[phonons at Γ and the response to a field (r2SCAN+rVV10)] Zn3BeS4 (I-42m), temperature: 600, bands: hse06, carriers: electrons, doping: 19: static permittivity, as AMSET was given it = 8.2, polar phonon's effective energy = 46 meV
[HSE] Sr4Ta2O9 (P-3c1): theoretical band gap = 5.82 eV; vs measured: Sr4Ta2O9 (cubic): band gap = 4.81 eV (powder)
[HSE] Ca6GeO8 (Fm-3m): theoretical least direct gap = 4.38 eV, theoretical band gap with spin-orbit coupling = 4.36 eV
[HSE] Ti2V2O7 (P-1): theoretical least direct gap = 2.41 eV
[r²SCAN] Nd4Mg3Co2 (P2/m): volume = 26.0 Å³/atom
[r²SCAN] elpasolite-type K2NaGaF6 (Fm-3m): volume = 13.8 Å³/atom
[HSE] LiNiPO4 (Cmcm) (remark: without scattering by spins): lattice thermal conductivity along a at 300 K by the Boltzmann equation in HSE06 = 7.80 W/(m K), lattice thermal conductivity along b at 300 K by the Boltzmann equation in HSE06 = 8.33 W/(m K), lattice thermal conductivity along c at 300 K by the Boltzmann equation in HSE06 = 8.47 W/(m K), mean lattice thermal conductivity with one isotope of each element at 300 K by the Boltzmann equation in HSE06 = 8.29 W/(m K), lattice thermal conductivity in its best direction at 300 K by the Boltzmann equation in HSE06 = 8.47 W/(m K)
[phonons alone in r2SCAN, at 300 K] Sc5SiS4 (I4/m): mean free path of electrons at 300 K in r2SCAN, with any correction for spin-orbit coupling = 6.4 nm, phonon-limited resistivity at 300 K = 22.19 μΩ cm
[r²SCAN] alpha-gallia: energy of formation = -2.07 eV/atom; vs measured: Ga2O3 (C2/m): formation enthalpy = -1089 kJ/mol (298.15 K)
[r²SCAN] NbCu (Cmcm): energy of formation = 0.06 eV/atom
[r2SCAN+rVV10] Pd7InGa2 (I4/mmm), (114) facet: surface energy = 1.55 J/m2
[HSE06 with spin-orbit coupling where it matters, over all directions] ilmenite-type ZnTiO3 (R-3), carriers: electrons: mean electron mass = 3.19 m_e